Simulation summary

Pt7Ni2 in #162, +2.4% biaxial strain in the (11-20) plane, other dimensions held / DFT (PBEsol) / density of states within about 0.2 eV of the Fermi energy 1.647 states/eV per atom / spin polarisation in the vicinity of the Fermi level -43.95 % / maximum local spin moment 0.928 μ_B / strain energy per atom 28.35 meV per atom / mean in-plane stress σ∥ (positive = tensile) 12.41 GPa
TiCu2Zn in #225, on the lattice of ZrCu2Zn / DFT (PBEsol) / density of states within about 0.2 eV of the Fermi energy 0.477 states/eV per atom / mean Fermi speed 4.103 10⁵ m/s / isotropic shear modulus μ (Hill approximation) 39.55 GPa / isotropic Young's modulus in the Voigt–Reuss–Hill (VRH) scheme 102.7 GPa / elastic stiffness coefficient c11 105.8 GPa / elastic stiffness coefficient c12 74.59 GPa
Cu3Au-type Pt3Cd / HISS+SOC (remark: doubtful) / density of states within about 0.2 eV of the Fermi energy 0.656 states/eV per atom / mean Fermi speed 4.777 10⁵ m/s
Fr2CuCl5 in #123 / DFT (r2SCAN) / density of states within about 0.2 eV of the Fermi energy 0.366 states/eV per atom / spin polarisation in the vicinity of the Fermi level 62.97 % / maximum local spin moment 0.562 μ_B
Si4C3Ge in #215, +1.5% biaxial strain in the (001) plane / MS-PBEl (remark: doubtful: the k-mesh, or the interpolation on it, may be too coarse) / density of states within about 0.2 eV of the Fermi energy 0.129 states/eV per atom
TiVNi in #107 / DFT (r2SCAN) / density of states within about 0.2 eV of the Fermi energy 1.024 states/eV per atom / mean Fermi speed 2.426 10⁵ m/s / Drude plasma energy ħω_p averaged over directions 4.215 eV / ħω_p,ab 3.983 eV / Drude ħω_p (c-axis component) 4.644 eV / direction-averaged ρλ 8.853 10⁻¹⁶ Ω m²
Li3Tl in #225, -0.5% biaxial strain in the (111) plane / hybrid DFT (HSE06) / density of states within about 0.2 eV of the Fermi energy 0.337 states/eV per atom / mean Fermi speed 9.853 10⁵ m/s / strain energy per atom 0.189 meV per atom / mean in-plane stress σ∥ (positive = tensile) -0.316 GPa
B2 PdAl / HISS / density of states within about 0.2 eV of the Fermi energy 0.244 states/eV per atom / mean Fermi speed 13.45 10⁵ m/s
SbO2At in Cmcm / rVV10 / density of states within about 0.2 eV of the Fermi energy 0.510 states/eV per atom
Mo2Rh in #139 / DFT (PBEsol) / density of states within about 0.2 eV of the Fermi energy 0.502 states/eV per atom / mean Fermi speed 6.097 10⁵ m/s / Drude plasma energy ħω_p averaged over directions 6.470 eV / ħω_p,ab 6.795 eV / Drude ħω_p (c-axis component) 5.767 eV / direction-averaged ρλ 9.269 10⁻¹⁶ Ω m²
Ga2AlAsSb2 in #156, +2.25% uniaxial strain along [0001], other dimensions held / LAK / density of states within about 0.2 eV of the Fermi energy 0.021 states/eV per atom
Sn5Ge4Si in #44, at 2 GPa / r2SCAN+SOC / density of states within about 0.2 eV of the Fermi energy 0.044 states/eV per atom